{"compound": "thermal ALD of CuAl2 on Al-terminated θ-CuAl2(001) from Cu(P(CH3)3)(acac), then AlCl3, then H2", "system": "doses: 10 Pa for 2 s then 100 Pa for 10 s then 100 Pa for 10 s, with 5 s purges, acac: acetylacetonate", "method": "a mean-field microkinetic model on optB88-vdW//rev-vdW-DF2 (worse than guessing on published processes)", "remark": "this model missed its lab check; the precursor already loosens a ligand as it lands; the model has no sink for the precursor's carbon, so any that stays limits growth; saturation is unsure, as dense layers rebuild the surface; no growth of CuAl2, with solid C favoured; that may be false, as this functional puts deposition too far uphill; not yet steady", "net growth per cycle (GPC) of Al at 200 °C [atoms/nm²]": -0.090, "net growth per cycle (GPC) of Cu at 200 °C [atoms/nm²]": -0.016}
{"compound": "thermal ALD of CoAl on Al/Co-terminated CoAl(110) from Co(acac)2, then AlH(CH3)2", "system": "doses: 10 Pa for 2 s then 100 Pa for 10 s, with 5 s purges, acac: acetylacetonate", "method": "a mean-field microkinetic model on optB88-vdW//rev-vdW-DF2 (worse than guessing on published processes)", "remark": "this model missed its lab check; the model has no sink for the precursor's carbon, so any that stays limits growth; no growth of CoAl, with solid C favoured; that may be false, as this functional puts deposition too far uphill; the co-reactant alone keeps depositing its own metal", "net growth per cycle (GPC) of Al at 400 °C [atoms/nm²]": 0.66, "net growth per cycle (GPC) of Co at 400 °C [atoms/nm²]": 0.00}
{"compound": "NiAl-on-NiAl(110) ALD (thermal, Al/Ni-terminated starting surface, CpNiNO → Al(C2H5)3)", "system": "doses: 10 Pa for 2 s then 100 Pa for 10 s, with 5 s purges", "method": "a mean-field microkinetic model on RPBE//rev-vdW-DF2 (worse than guessing on published processes)", "remark": "this model missed its lab check; the model has no sink for the precursor's carbon, so any that stays limits growth; no growth of NiAl, with solid C favoured; that may be false, as this functional puts deposition too far uphill", "net growth per cycle (GPC) of Al at 100 °C [atoms/nm²]": 0.00, "net growth per cycle (GPC) of Ni at 100 °C [atoms/nm²]": 0.00, "net growth per cycle (GPC) of Al at 200 °C [atoms/nm²]": 0.00, "net growth per cycle (GPC) of Ni at 200 °C [atoms/nm²]": 0.00, "net growth per cycle (GPC) of Al at 300 °C [atoms/nm²]": 0.00, "net growth per cycle (GPC) of Ni at 300 °C [atoms/nm²]": 0.00}
{"compound": "thermal ALD of Al3Sc on Al/Sc-terminated Al3Sc(111) from Sc(Me-amd)3, then Al(CH3CH(CH2)CH3)3", "system": "doses: 10 Pa for 2 s then 100 Pa for 10 s, with 5 s purges, Me-amd: N,N'-dimethylacetamidinate", "method": "a mean-field microkinetic model on RPBE//rev-vdW-DF2 (worse than guessing on published processes)", "remark": "this model missed its lab check; the precursor already loosens a ligand as it lands; the model has no sink for the precursor's carbon, so any that stays limits growth; saturation is unsure, as dense layers rebuild the surface; no growth of Al3Sc; that may be false, as this functional puts deposition too far uphill", "net growth per cycle (GPC) of Al at 100 °C [atoms/nm²]": 0.00, "net growth per cycle (GPC) of Sc at 100 °C [atoms/nm²]": 0.00, "net growth per cycle (GPC) of Al at 200 °C [atoms/nm²]": 0.00, "net growth per cycle (GPC) of Sc at 200 °C [atoms/nm²]": 0.00, "net growth per cycle (GPC) of Al at 300 °C [atoms/nm²]": 0.00, "net growth per cycle (GPC) of Sc at 300 °C [atoms/nm²]": 0.00}
{"compound": "thermal ALD of RhAl on Al/Rh-terminated RhAl(110) from RhCp(CO)2, then Al(C2H5)3", "system": "doses: 10 Pa for 2 s then 100 Pa for 10 s, with 5 s purges", "method": "a mean-field microkinetic model on rev-vdW-DF2 (worse than guessing on published processes)", "remark": "this model missed its lab check; the model has no sink for the precursor's carbon, so any that stays limits growth; no growth of RhAl, with solid C favoured; that may be false, as this functional puts deposition too far uphill; the co-reactant alone keeps depositing its own metal", "net growth per cycle (GPC) of Al at 400 °C [atoms/nm²]": 0.00, "net growth per cycle (GPC) of Rh at 400 °C [atoms/nm²]": 0.00}
{"compound": "ABC-type thermal ALD process for Al3Ti on Al-terminated Al3Ti(110) (A = Ti(N(CH3)2)4, B = AlCl3, C = H2)", "system": "doses: 10 Pa for 2 s then 100 Pa for 10 s then 100 Pa for 10 s, with 5 s purges", "method": "a mean-field microkinetic model on rev-vdW-DF2 (worse than guessing on published processes)", "remark": "this model missed its lab check; the model has no sink for the precursor's carbon, so any that stays limits growth; saturation is unsure, as dense layers rebuild the surface; etching, with solid C favoured; that may be false, as this functional puts deposition too far uphill; the amount may depend on the film's assumed reach", "net growth per cycle (GPC) of Al at 400 °C [atoms/nm²]": -11, "net growth per cycle (GPC) of Ti at 400 °C [atoms/nm²]": -3.8}
{"compound": "thermal ALD of Al3Ta on Al-terminated Al3Ta(110) using TaI5 and then AlH(CH3)2", "system": "doses: 10 Pa for 2 s then 100 Pa for 10 s, with 5 s purges", "method": "a mean-field microkinetic model on r2SCAN+rVV10//rev-vdW-DF2 (worse than guessing on published processes)", "remark": "this model missed its lab check; growth from the precursor alone may be false; the cycles deposit an excess of the co-reactant's metal, off the film's composition; the amount may depend on the film's assumed reach; the co-reactant alone keeps depositing its own metal", "net growth per cycle (GPC) of Al at 300 °C [atoms/nm²]": 93, "net growth per cycle (GPC) of Ta at 300 °C [atoms/nm²]": 1.4, "net growth per cycle (GPC) of Al at 400 °C [atoms/nm²]": 5700, "net growth per cycle (GPC) of Ta at 400 °C [atoms/nm²]": 4.0}
{"compound": "thermal ALD of RuAl on Al-terminated RuAl(100) from [RuCl2(CO)3]2, then Al(C2H5)3", "system": "doses: 10 Pa for 2 s then 100 Pa for 10 s, with 5 s purges", "method": "a mean-field microkinetic model on optB88-vdW//rev-vdW-DF2 (worse than guessing on published processes)", "remark": "this model missed its lab check; growth from the precursor alone may be false; the model has no sink for the precursor's carbon, so any that stays limits growth; no growth of RuAl, with solid C favoured; that may be false, as this functional puts deposition too far uphill", "net growth per cycle (GPC) of Al at 100 °C [atoms/nm²]": 0.00, "net growth per cycle (GPC) of Ru at 100 °C [atoms/nm²]": 0.00}